DFT results

formula	symmetry	case	observed	functional	result
Zn2Cd2HgS5	R3m	+3% biaxial strain in the (0001) plane	-	DFT-PBE	a 4.175 angstrom; c 49.14 angstrom; density 4.812 g cm⁻³; mean nearest-neighbour (NN) spacing 2.465 angstrom; minimum first-shell distance around Cd 2.559 angstrom; longest Cd bond length in the first coordination shell 2.567 angstrom
PdFe	R-3m	-3% biaxial strain in the (0001) plane	-	DFT-PBEsol	a 2.599 angstrom; c 13.14 angstrom; density 10.51 g cm⁻³; mean nearest-neighbour (NN) spacing 2.599 angstrom; minimum first-shell distance around Pd 2.599 angstrom; longest Pd bond length in the first coordination shell 2.655 angstrom
Ga10NiNd3	Pmmm	-	-	DFT-PBE	a 4.259 angstrom; b lattice parameter 4.288 angstrom; c 15.37 angstrom
HfSn3O8	Cmmm	at 3 GPa	-	DFT (r2SCAN)	a 7.207 angstrom; b lattice parameter 10.10 angstrom; c 3.536 angstrom; density 8.551 g cm⁻³; mean nearest-neighbour (NN) spacing 2.175 angstrom; minimum first-shell distance around Hf 2.170 angstrom
HfSi3C2Ge2	Amm2	at 10 GPa	-	DFT-PBEsol	a 3.711 angstrom; b lattice parameter 5.994 angstrom; c 10.78 angstrom; density 5.984 g cm⁻³; mean nearest-neighbour (NN) spacing 2.003 angstrom; ⟨d_NN⟩ (Hf site, 2-fold coordination) 2.077 angstrom
Al8Fe4La	I4/mmm	-	a = 8.9 Å (tetragonal)	DFT-PBE	a 8.841 angstrom; c 5.042 angstrom
AlIn6As5Sb2	Cm	-	-	DFT-PBEsol	a 14.46 angstrom; b lattice parameter 4.350 angstrom; c 13.03 angstrom; density 5.436 g cm⁻³; mean nearest-neighbour (NN) spacing 2.616 angstrom; cell angle beta (conventional cell) 95.71 deg
Ti8CaSr7O24	Pm-3m	-0.5% biaxial strain in the (111) plane	-	DFT-PBE	a 7.851 angstrom; density 4.874 g cm⁻³; mean nearest-neighbour (NN) spacing 2.120 angstrom; minimum first-shell distance around Sr 2.760 angstrom; longest Sr bond length in the first coordination shell 2.804 angstrom; ε_zz (z normal to the (111) plane) 0.319 %